First-principles data

Q: What does harmonic transition-state theory on optB88-vdW//rev-vdW-DF2 give for the reaction SiCl2OH* → SiCl2* + OH* on Si-terminated hexagonal MoSi2(10-11) (remark: the same calculation in rev-vdW-DF2 missed its lab check on barriers)?
A: The lg(k$_{fwd}$/s⁻¹) at 200 °C is 11.5, the lg(k$_{fwd}$/s⁻¹) at 300 °C is 11.8, the lg(k$_{fwd}$/s⁻¹) at 400 °C is 12.0 and the lg(k$_{rev}$/s⁻¹) at 300 °C, site-normalised, unit coverages is 10.0.

Q: What does harmonic transition-state theory on r2SCAN+rVV10//rev-vdW-DF2 give for the surface step RuO(C$_{2}$H$_{5}$)F$_{3}$* + H* → RuOF$_{3}$* + C$_{2}$H$_{6}$* on the (0001) face of ruthenium (remark: the same calculation in rev-vdW-DF2 missed its lab check on barriers; only an estimate, as no saddle converged)?
A: The log10 of the forward reaction rate per site in s⁻¹ at unit coverages and 200 °C is -1.1, the log10 of the forward reaction rate per site in s⁻¹ at unit coverages and 300 °C is 1.5, the log10 of the forward reaction rate per site in s⁻¹ at unit coverages and 400 °C is 3.3 and the lg(k$_{rev}$/s⁻¹) at 300 °C, site-normalised, unit coverages is 2.4.